According to r²SCAN, intermetallic CdCoNiPb in F-43m (keeping the CdRhNiPb lattice) has a magnetic moment per atom of 0.4 μB per atom.
According to PBEsol, Mn2RuGa3 in P4/mmm (remark: doubtful: it relaxed to a cell whose proportions differ from the given one's by over 8%) has a D(E) averaged from about 0.4 eV below to about 0.4 eV above EF of 0.750 states/eV per atom, a spin polarization near EF of -44.07 %, a maximum zone-centre vibrational frequency of the computational cell of 268.6 cm⁻¹ and a largest local spin magnetic moment μ_spin of 2.056 μB.
According to r²SCAN, PtN2 in Pa-3 (+0.8% biaxial strain in the (001) plane) has a wavenumber of the lowest-lying optical phonon at the Brillouin zone centre (negative if imaginary) of 176.0 cm⁻¹, an average high-frequency dielectric constant of 18.69 and a n∞ (orientational average) of 4.323.
According to HSE06, Au₄ZrS₄ (gold zirconium sulfide) in I-42m has a calculated Eg (direct) of 0.821 eV and a harmonic mean of the directional hole effective masses of 1.275 m_e.
According to HSE06, Li2SnGeSeS3 in Cm has an average nearest-neighbor distance around S (CN = 3) of 2.394 Å and an average nearest-neighbor distance around Se (CN = 3) of 2.521 Å.
According to SCAN, MgZn₄Te₅ (magnesium zinc telluride) in I-4m2 (remark: doubtful: it includes the strain energy of another functional's geometry) has a heat of formation of -0.6 eV atom⁻¹.
According to LDA, InNaCs₂Br₂Cl₄ in I4/mmm has a heat of formation of -1.9 eV atom⁻¹.
According to SevenNet-0 (machine-learned potential), intermetallic TiMoRh₃Co₃ in P-4m2 has a heat of formation of -0.3 eV atom⁻¹.
According to PBEsol, intermetallic TaPt in Cmcm (under biaxial strain of -1.5% in the (010) plane) has a D(E) averaged from about 0.2 eV below to about 0.2 eV above EF of 0.926 states/eV per atom, a Fermi-surface average of vF of 3.881 10⁵ m/s, an energy relative to the unstrained structure of 9.560 meV atom⁻¹ and a half-trace of the in-plane stress tensor (compression negative) of -6.084 GPa.
At the r²SCAN level, Nb3Ru in Immm shows a wavenumber of the lowest-lying optical phonon at the Brillouin zone centre (negative if imaginary) of 150.6 cm⁻¹.
According to PBEsol, La5ScIn2N2 in I4/mmm (remark: doubtful: the cell and its end members may not have kept one structure) has a mixing enthalpy with respect to Pm-3m Sc₃InN and Pm-3m La₃InN of 37.01 meV atom⁻¹.
According to r²SCAN, LuScAu₂O₆ (lutetium scandium gold oxide) in P2/m (remark: doubtful) has an average high-frequency dielectric constant of 6.718 and a n∞ (orientational average) of 2.592.